| formula | space group | case | method | remark | result |
|---|---|---|---|---|---|
| Hf₄S₃TeSe₄ | - | sheet | PBE | - | electron affinity 5.0 eV |
| MgPb₂ | P6̄m2 | - | PBEsol | - | DOS within ~0.2 eV of EF 0.485 states/eV per atom |
| Al₃GaO₆ | Cm | neutral vacancy on the Al sublattice (site 2 of 3), 30-atom cell | r2SCAN+D3(BJ)-ATM | - | M_tot per cell 3 Bohr magnetons; maximum site-projected spin moment 0.750 Bohr magnetons |
| Ge2SeS | - | sheet | LDA+SOC | doubtful: it includes the strain energy of another functional's geometry | E_mix (reference: GeSe and GeS sheets of the same type) 5.428 meV/atom |
| BiSbSTe₂ | R3m | neutral Sb on the Bi site, 35-atom cell | PBE+D3(BJ) | - | theoretical energy separation between the highest filled and lowest empty states 0.146 eV |
| CsCl-type RuSi | Pm-3m | - | rSCAN | - | DOS within ~0.4 eV of EF 0.128 states/eV per atom |
| MoP (molybdenum phosphide) | P3m1 | neutral P self-interstitial, 36-atom cell | r2SCAN+rVV10 | - | DOS within ~0.4 eV of EF 0.378 states/eV per atom |
| (100)-oriented TaMoN surface | P4/nmm | 6.1 Å film | PBEsol | - | DOS within ~0.2 eV of EF 0.684 states/eV per atom |